{"formula": "bare (100) face of W", "case": "one impact of a neutral 25 eV He atom, incident along the normal, on a line that passes 1.36 Å from W at the top and 1.23 Å from W 1.5 Å below the top, slab at 0 K, at the moment of the greatest force on the projectile", "xc": "RPBE on r²SCAN geometries", "remark": "not checked against measurements; one trajectory, not a mean", "potential energy (relative to the slab at rest and the projectile far away) [eV]": 16.43}